DFT results

Y2BC2 (space group I4/mmm) | r2SCAN meta-GGA | average QTAIM atomic volume of Y 14.4 Å^3 | average QTAIM atomic volume of B 6.6 Å^3 | average QTAIM atomic volume of C 18.4 Å^3
Pd8Cr2As (space group #71) | r2SCAN meta-GGA | electric field gradient (EFG) Vzz at chromium nuclei -0.81 ×10²¹ V/m² | ηQ(Cr) 0.13 | magnitude of CQ(Cr) 2.94 MHz | highest-frequency Cr NQR line 1.47 MHz | electric field gradient (EFG) Vzz at arsenic nuclei 11.0 ×10²¹ V/m² | ηQ(As) 0.49
NaAlNb(PO4)3 (space group R3c) | r2SCAN meta-GGA | minimum phosphorus–oxygen bond distance d_min 1.50 Å | minimum aluminum–oxygen bond distance d_min 1.88 Å | minimum niobium–oxygen bond distance d_min 1.94 Å | minimum sodium–oxygen bond distance d_min 2.35 Å
LiLu2Ir (space group Fm-3m) | r2SCAN meta-GGA | bare plasma frequency ωpl 4.37 eV | rms electron group velocity at EF 5.72 ×10⁵ m/s | resistivity–mean free path product (ρλ) 14.8 ×10⁻¹⁶ Ω m²
Rh3S4 (space group #227) | r2SCAN meta-GGA | mean Bader charge on rhodium atoms 0.52 e | mean Bader charge on sulfur atoms -0.39 e
La3LiGeS7 (space group #173) | r2SCAN meta-GGA | minimum germanium–sulfur bond distance d_min 2.18 Å | minimum lithium–sulfur bond distance d_min 2.62 Å | minimum lanthanum–sulfur bond distance d_min 2.88 Å
TiRhPt3 (space group C2/m) | r2SCAN meta-GGA | CIELAB lightness L* 84 | CIELAB red-green coordinate a* -1 | b* -2 | CIELAB chroma 2
Na2SHI (space group #11) | r2SCAN meta-GGA | electron effective mass m* 0.32 m_e
PdNi4Hf (space group #216) | r2SCAN meta-GGA | Curie point Tc 122 K | TMF 179 K | Curie–Weiss temperature 179 K | energy span of the magnon dispersion 475 meV
tetragonal perovskite CrSrO3 | r²SCAN+U | R at λ = 450 nm 19 % | R at λ = 550 nm 19 % | R at λ = 633 nm 15 % | R at λ = 650 nm 15 %
C10H14N4O2 (space group #9) | r²SCAN + SOC | hole-band spin splitting 1 meV | conduction-electron spin splitting 0.00 meV
BiAgBa2 (space group #225) | r²SCAN+rVV10 | second-order elastic constant C11 58.1 GPa | second-order elastic constant C12 17.7 GPa | second-order elastic constant C44 16.7 GPa
Ba2Ag2S3 (space group C2/m) | r²SCAN+rVV10 | 4d orbital population per Ag atom (occupied states) 9.9 | silver 4d band centre (filled states only, valence band top at zero) -3.58 eV | 5p orbital population per Ba atom (occupied states) 6.0 | barium 5p band centre (filled states only, valence band top at zero) -12.69 eV | 3p orbital population per S atom (occupied states) 5.3 | sulfur 3p band centre (filled states only, valence band top at zero) -2.19 eV
Ga2MgO4 (space group #8) | r2SCAN meta-GGA | second-order elastic constant C46 31.5 GPa
U3CuCs2O12 (space group #166) | r2SCAN meta-GGA | DOS at the Fermi level (SOC included) 0.32 per eV per atom
KPb2F5 (space group Cmcm) | r2SCAN meta-GGA | mean Bader charge on potassium atoms 0.90 e | mean Bader charge on lead atoms 1.59 e | mean Bader charge on fluorine atoms -0.82 e